Calculated properties

Crystal & Space group & Theory & Result \\
\hline
Ag2TiTe3 & C2/m & r2SCAN+rVV10 & occupation n_5p per Te atom 4.5; DOS-weighted average of E − E_VBM over occupied Te 5p states -2.98 eV \\
monoclinic RbK2PuF6 & #14 & r2SCAN+U & occupation n_5f per Pu atom 5.2; DOS-weighted average of E − E_VBM over occupied Pu 5f states -0.50 eV; occupation n_2p per F atom 5.6; DOS-weighted average of E − E_VBM over occupied F 2p states -5.12 eV \\
LaIrCuGe2 & I-4m2 & r²SCAN & occupation n_3d per Cu atom 9.7; centre of gravity of the occupied Cu 3d states with respect to the Fermi energy -3.42 eV; occupation n_4s per Ge atom 1.4; centre of gravity of the occupied Ge 4s states with respect to the Fermi energy -9.29 eV; occupation n_4p per Ge atom 2.9; centre of gravity of the occupied Ge 4p states with respect to the Fermi energy -3.58 eV \\
tetragonal BaPd2InGe & #129 & r²SCAN & occupation n_5p per Ba atom 6.0; centre of gravity of the occupied Ba 5p states with respect to the Fermi energy -13.46 eV; occupation n_4d per Pd atom 9.4; centre of gravity of the occupied Pd 4d states with respect to the Fermi energy -3.19 eV; occupation n_5s per In atom 1.3; centre of gravity of the occupied In 5s states with respect to the Fermi energy -5.44 eV \\
monoclinic PuSeF & #11 & r²SCAN & occupation n_6d per Pu atom 1.3; DOS-weighted average of E − E_VBM over occupied Pu 6d states -3.79 eV; occupation n_5f per Pu atom 5.3; DOS-weighted average of E − E_VBM over occupied Pu 5f states -0.99 eV; occupation n_4p per Se atom 4.5; DOS-weighted average of E − E_VBM over occupied Se 4p states -2.61 eV \\
hexagonal Ni2HfAl & #194 & r²SCAN & occupation n_3d per Ni atom 8.8; centre of gravity of the occupied Ni 3d states with respect to the Fermi energy -2.14 eV; occupation n_5d per Hf atom 3.1; centre of gravity of the occupied Hf 5d states with respect to the Fermi energy -2.52 eV; occupation n_3p per Al atom 2.5; centre of gravity of the occupied Al 3p states with respect to the Fermi energy -3.09 eV \\
PtAuZn6 & C2/m & r²SCAN & occupation n_5d per Pt atom 9.4; centre of gravity of the occupied Pt 5d states with respect to the Fermi energy -3.35 eV; occupation n_5d per Au atom 9.8; centre of gravity of the occupied Au 5d states with respect to the Fermi energy -5.26 eV; occupation n_3d per Zn atom 10; centre of gravity of the occupied Zn 3d states with respect to the Fermi energy -7.71 eV \\
cubic La4RhZn & #216 & r²SCAN & occupation n_5d per La atom 2.3; centre of gravity of the occupied La 5d states with respect to the Fermi energy -1.44 eV; occupation n_4f per La atom 0.1; centre of gravity of the occupied La 4f states with respect to the Fermi energy -1.45 eV; occupation n_4d per Rh atom 8.3; centre of gravity of the occupied Rh 4d states with respect to the Fermi energy -2.77 eV \\
monoclinic Mg5Ag12Al2 & #12 & r²SCAN & occupation n_4d per Ag atom 9.9; centre of gravity of the occupied Ag 4d states with respect to the Fermi energy -5.20 eV; occupation n_3p per Al atom 2.9; centre of gravity of the occupied Al 3p states with respect to the Fermi energy -3.24 eV \\
tetragonal La2MgIr4Sb3 & #115 & r²SCAN & occupation n_5d per La atom 2.2; centre of gravity of the occupied La 5d states with respect to the Fermi energy -2.79 eV; occupation n_4f per La atom 0.2; centre of gravity of the occupied La 4f states with respect to the Fermi energy -1.92 eV; occupation n_5d per Ir atom 8.3; centre of gravity of the occupied Ir 5d states with respect to the Fermi energy -2.89 eV \\
hexagonal NdAuPb & #194 & r²SCAN & occupation n_5d per Nd atom 2.1; centre of gravity of the occupied Nd 5d states with respect to the Fermi energy -2.33 eV; occupation n_5d per Au atom 9.6; centre of gravity of the occupied Au 5d states with respect to the Fermi energy -4.87 eV; occupation n_6s per Pb atom 1.5; centre of gravity of the occupied Pb 6s states with respect to the Fermi energy -9.18 eV \\
monoclinic C16H10O4 & #14 & r2SCAN+rVV10 & occupation n_2p per C atom 2.6; DOS-weighted average of E − E_VBM over occupied C 2p states -5.89 eV; occupation n_1s per H atom 0.7; DOS-weighted average of E − E_VBM over occupied H 1s states -7.63 eV; occupation n_2p per O atom 4.0; DOS-weighted average of E − E_VBM over occupied O 2p states -6.61 eV \\
tetragonal Ba8P4OF2 & #139 & r2SCAN+rVV10 & occupation n_5p per Ba atom 5.9; DOS-weighted average of E − E_VBM over occupied Ba 5p states -13.30 eV; occupation n_3p per P atom 4.9; DOS-weighted average of E − E_VBM over occupied P 3p states -0.81 eV; occupation n_2p per O atom 5.3; DOS-weighted average of E − E_VBM over occupied O 2p states -2.78 eV \\
orthorhombic Ni4PtCu & #65 & r²SCAN & occupation n_3d per Ni atom 8.8; centre of gravity of the occupied Ni 3d states with respect to the Fermi energy -2.15 eV; occupation n_5d per Pt atom 9.1; centre of gravity of the occupied Pt 5d states with respect to the Fermi energy -3.74 eV; occupation n_3d per Cu atom 9.7; centre of gravity of the occupied Cu 3d states with respect to the Fermi energy -2.89 eV \\
tetragonal Ti4CoSb2 & #140 & r²SCAN & occupation n_3d per Ti atom 3.0; centre of gravity of the occupied Ti 3d states with respect to the Fermi energy -1.77 eV; occupation n_3d per Co atom 7.8; centre of gravity of the occupied Co 3d states with respect to the Fermi energy -2.34 eV; occupation n_5s per Sb atom 1.6; centre of gravity of the occupied Sb 5s states with respect to the Fermi energy -9.91 eV \\
triclinic LiTi8O16 & #1 & r2SCAN+U & occupation n_3d per Ti atom 1.9; DOS-weighted average of E − E_VBM over occupied Ti 3d states -5.67 eV; occupation n_2p per O atom 4.9; DOS-weighted average of E − E_VBM over occupied O 2p states -4.99 eV \\
cubic MoMnFe4 & #216 & r²SCAN & occupation n_4d per Mo atom 5.4; centre of gravity of the occupied Mo 4d states with respect to the Fermi energy -2.89 eV; occupation n_3d per Mn atom 5.6; centre of gravity of the occupied Mn 3d states with respect to the Fermi energy -2.64 eV; occupation n_3d per Fe atom 6.8; centre of gravity of the occupied Fe 3d states with respect to the Fermi energy -2.68 eV \\
K2Cu3InF12 & C2/m & r²SCAN & occupation n_5p per In atom 0.5; centre of gravity of the occupied In 5p states with respect to the Fermi energy -4.91 eV; occupation n_2p per F atom 5.7; centre of gravity of the occupied F 2p states with respect to the Fermi energy -4.19 eV \\
tetragonal Mg2Ru2SnGe & #99 & r²SCAN & occupation n_4d per Ru atom 7.7; centre of gravity of the occupied Ru 4d states with respect to the Fermi energy -1.93 eV; occupation n_5s per Sn atom 1.5; centre of gravity of the occupied Sn 5s states with respect to the Fermi energy -7.66 eV; occupation n_5p per Sn atom 3.2; centre of gravity of the occupied Sn 5p states with respect to the Fermi energy -2.84 eV \\
eta-carbide W4Co2C & - & r²SCAN & occupation n_5d per W atom 4.9; centre of gravity of the occupied W 5d states with respect to the Fermi energy -3.48 eV; occupation n_3d per Co atom 7.8; centre of gravity of the occupied Co 3d states with respect to the Fermi energy -2.48 eV; occupation n_2p per C atom 3.3; centre of gravity of the occupied C 2p states with respect to the Fermi energy -5.89 eV \\
Cu5GeP & P4/mmm & r²SCAN & occupation n_3p per P atom 4.3; centre of gravity of the occupied P 3p states with respect to the Fermi energy -5.00 eV \\
orthorhombic Sc3Fe4Ge4 & #71 & r²SCAN & occupation n_4p per Ge atom 3.4; centre of gravity of the occupied Ge 4p states with respect to the Fermi energy -3.29 eV \\
orthorhombic NH4B5O6(OH)4·2H2O & #41 & r2SCAN+rVV10 & occupation n_2p per N atom 4.2; DOS-weighted average of E − E_VBM over occupied N 2p states -6.14 eV; occupation n_1s per H atom 0.4; DOS-weighted average of E − E_VBM over occupied H 1s states -6.15 eV; occupation n_2p per B atom 1.1; DOS-weighted average of E − E_VBM over occupied B 2p states -4.44 eV \\
cubic Au3ZrTe4 & #215 & r2SCAN+rVV10 & occupation n_5d per Au atom 9.7; centre of gravity of the occupied Au 5d states with respect to the Fermi energy -4.30 eV; occupation n_4d per Zr atom 3.1; centre of gravity of the occupied Zr 4d states with respect to the Fermi energy -2.29 eV; occupation n_5s per Te atom 1.9; centre of gravity of the occupied Te 5s states with respect to the Fermi energy -11.19 eV \\